1. FeNb₄Te₄ (space group Pbam): r2SCAN+rVV10 local magnetic moment on Fe 1.80 μB
2. Ti4CuGaC2 (space group P-6m2): r²SCAN local magnetic moment on Cu 0.06 μB
3. Ra₂NiNpO₆ (space group Fm3̄m): r2SCAN+U local magnetic moment on Ni 1.68 μB, local magnetic moment on Np 1.14 μB
4. Ba₃FeF₉ (space group Pnma): r2SCAN+U local magnetic moment on Fe 4.05 μB
5. Ta₃WRu₂ (space group P4/mmm): r²SCAN local magnetic moment on Ru 0.19 μB
6. AgCd₃(CO₃)₄ (space group C2): r²SCAN local magnetic moment on Ag 0.28 μB
7. Tl₂MnCl₅ (space group Cm): r2SCAN+U+rVV10 local magnetic moment on Mn 3.71 μB
8. CoCr₃(PO₄)₄ (space group Pm): r2SCAN+U local magnetic moment on Co -2.98 μB